compound & symmetry & case & functional & remark & highest phonon wavenumber at q = 0 (without LO–TO splitting) [cm-1] \\
\hline
NaCaAt3 & P63/mmc & at 3 GPa & r2SCAN+D4 & without LO-TO splitting & 278 \\
SrNiRuGe2 & I-4m2 & -3% biaxial strain in the (001) plane & hybrid DFT (HSE06) & without LO-TO splitting & 309 \\
Nb₄Cr & R-3m & - & MACE-MPA-0 (machine-learned potential) & without LO-TO splitting & 225 \\
SrAg2GeP & I4mm & - & DFT-PBEsol & without LO-TO splitting & 320 \\
CaAuMnSi2 & I-4m2 & - & MACE-MPA-0 (machine-learned potential) & without LO-TO splitting & 325 \\
V₃Al & P4/mmm & - & DFT-PBEsol & without LO-TO splitting & 331 \\
YPt₂NiB & P4/mmm & - & HISS & without LO-TO splitting & 485 \\
Fe₃PbSb₂ & P-6m2 & - & DFT (r2SCAN) & without LO-TO splitting & 228 \\
MoSi & Pm-3m & - & DFT (r2SCAN) & without LO-TO splitting & 285 \\
ThSe₂Cl₂ & C2/m & (001) plane strained biaxially by -1.5% & HSE06+D3(BJ) & without LO-TO splitting & 303 \\
strontium metaborate (SrB₂O₄) & Cccm & - & hybrid DFT (HSE06) & without LO-TO splitting & 1264 \\
HfSc₃Ta₄Ga₄ & I4mm & -4.5% [100] uniaxial strain & SevenNet-0 (machine-learned potential) & without LO-TO splitting & 243 \\